Simulation summary

An ordered monolayer of the phosphonic acid C11H25O3P (R-PO(OH)2 → RPO3H* + ½ H2, R = undecyl) on bare Ni(111) (3.85 molecules per nm², 1 per cell) was studied in rev-vdW-DF2 (remark: this kind of calculation missed its lab check; such changes were mostly too negative), where its change in work function on coating equals -1.06 eV.
An ordered monolayer of the aminosilane C22H49NSi (O-H* + R-SiMe2(NMe2) → O-SiMe2R* + HNMe2, R = octadecyl) on hydroxylated rutile SnO2(110), with 4.7 terminal OH and 4.7 bridging OH per nm² (2.33 molecules per nm², 1 per cell) was studied in optB88-vdW on rev-vdW-DF2 geometries (remark: this kind of calculation missed its lab check; sensitive to the slab's thickness; such changes were mostly too negative), where its change in work function on coating (the step in the vacuum level, with no band bending) equals -0.22 eV.
Within optB88-vdW on rev-vdW-DF2 geometries, an ordered monolayer of the phosphonic acid C8H19O3P (R-PO(OH)2 → RPO3H* + ½ H2, R = octyl) on bare Ru(10-10) (3.49 molecules per nm², 2 per cell) (remark: this kind of calculation missed its lab check; such changes were mostly too negative; noisy by about 0.05 eV) is found to have a change in work function on coating of -1.23 eV.
An ordered monolayer of the alcohol C8H18O (R-OH → RO* + ½ H2, R = octyl) on unmodified tantalum (110) (4.35 molecules per nm², 1 per cell) was studied in optB88-vdW on rev-vdW-DF2 geometries (remark: this kind of calculation missed its lab check; such changes were mostly too negative; noisy by about 0.05 eV), where its change in work function on coating equals -2.27 eV.
Within BEEF-vdW on rev-vdW-DF2 geometries, an ordered monolayer of the amine C12H27N (R-NH2 → RNH2*, R = dodecyl) on bare GaN(10-10) (4.06 molecules per nm², 2 per cell) (remark: this kind of calculation missed its lab check; such changes were mostly too negative; protons moved, so the layer isn't quite the equation's product) is found to have a change in work function on coating (the step in the vacuum level, with no band bending) of -1.75 eV.
Within rev-vdW-DF2, an ordered monolayer of the sulfonic acid C10H5F17O3S (R-SO3H → RSO3* + H*, R = 1H,1H,2H,2H-perfluorodecyl, H* on a surface anion) on bare m-ZrO<sub>2</sub>(001) surface (1.86 molecules per nm², 1 per cell) (remark: this kind of calculation missed its lab check; such changes were mostly too negative; the surface may rebuild to a lower form; includes a rearrangement of the surface) is found to have a change in work function on coating (the step in the vacuum level, with no band bending) of -0.34 eV.
An ordered monolayer of the thiol C11H22S (R-SH → RS* + H*, R = undec-10-enyl, H* on a surface anion) on bare wurtzite ZnO(10-10) (3.98 molecules per nm², 2 per cell) was studied in r2SCAN+rVV10 on rev-vdW-DF2 geometries (remark: this kind of calculation missed its lab check; such changes were mostly too negative), where its change in work function on coating (the step in the vacuum level, with no band bending) equals -0.46 eV.
An ordered monolayer of the thiol C12H26S (R-SH → RS* + H*, R = dodecyl, H* on a surface anion) on bare tetragonal SrTiO3(001), SrO-ended (4.95 molecules per nm², 3 per cell) was studied in r2SCAN+rVV10 on rev-vdW-DF2 geometries (remark: this kind of calculation missed its lab check; such changes were mostly too negative; protons moved, so the layer isn't quite the equation's product), where its change in work function on coating (the step in the vacuum level, with no band bending) equals 2.07 eV.